Calculated properties

| Formula | Case | Functional | Remark | Result |
|---|---|---|---|---|
| bare NiSi(010), in the setting Pnma, whose b is the shortest axis | surface Ni atom (bonded to 5 Si, and to Al of the adsorbate; 0.1 Å below the adsorbate-free surface's top heavy atom) beside intact adsorbed AlMe2Cl, coverage 0.89 per nm² | r²SCAN on r²SCAN+rVV10 geometries | the thin slab distorts; the surface is metastable, as it has a lower form; at best metastable, as a reacted form is lower | Ni Bader charge (ground state) -0.70 e; q_Bader(Ni) with the core hole (hole charge included) -0.28 e |
| clean NiAl(110) | surface Ni atom (bonded to 6 Al and 3 Ni, and to Mo of the adsorbate; 0.3 Å below the adsorbate-free surface's top heavy atom) beside intact adsorbed MoF6, adsorbed at an areal density of 1.08/nm² | r²SCAN on r²SCAN+rVV10 geometries | partly dissociated, with a bond stretched by over 18% | Ni Bader charge (ground state) -1.82 e; q_Bader(Ni) with the core hole (hole charge included) -1.14 e; local spin magnetic moment on Ni in the ground state 0.14 Bohr magnetons; Ni local spin moment in the core-ionized state 0.02 Bohr magnetons |